tetragonal ZrO2, uniaxial [100] strain of +3% | rigid-ion Morse (force field) (remark: doubtful) | elastic strain energy 9.956 meV per atom | σ_uniaxial (tensile > 0) 9.479 GPa
Si (Ia-3, #206), +1% (111) biaxial strain, out-of-plane dimension fixed | LAK | elastic strain energy 2.541 meV per atom | ⟨σ_∥⟩ (tension positive) 2.212 GPa
AlN (R3m, #160), uniaxial [0001] strain of -0.8% | r2SCAN | elastic strain energy 0.931 meV per atom | σ_uniaxial (tensile > 0) -3.358 GPa
SnRh2Y (I4/mmm, #139), sheared by +1.5% between the [110] and [001] axes | PET-OMAD-S (machine-learned potential) | elastic strain energy 0.871 meV per atom | shear component of the stress tensor 1.038 GPa